Computed values

[an optimally tuned hybrid] SiOS (No. 62): computed band gap = 6.29 eV
[DFT (r2SCAN)] Au4Ag4As (No. 139): bulk modulus B = 120 GPa